crystal & space group & case & functional & result \\
\hline
SnPb2CGe2 & I-4m2 & +3.6% shear strain between [001] and [110] & DFT-HSE06 & density of states within about 0.2 eV of the Fermi level 0.176 states/eV per atom; energy relative to the unstrained cell 3.964 meV/atom; shear stress 1.377 GPa \\
ScPdAg & Cmcm & +1.5% shear strain between [010] and [100] & DFT-r2SCAN & density of states within about 0.2 eV of the Fermi level 0.464 states/eV per atom; energy relative to the unstrained cell 0.690 meV/atom; shear stress 0.847 GPa \\
trigonal NbWTiC3 & P3m1, No. 156 & using the NbWSiC3 cell parameters & BEEF-vdW & density of states within about 0.2 eV of the Fermi level 0.451 states/eV per atom \\
VB & Pnma & - & DFT-PBEsol & density of states within about 0.2 eV of the Fermi level 0.265 states/eV per atom \\